[r2SCAN] Sc4Fe4Si3Ge (Pm): lattice angle β of the conventional cell = 90.59 °